DFT results

[GGA-PBEsol] monoclinic LiNaHSiB3O8 (space group P21/c, monoclinic): cell length a = 6.759 Å, lattice parameter b = 13.871 Å, cell length c = 7.704 Å, unit-cell angle β = 124.45 degrees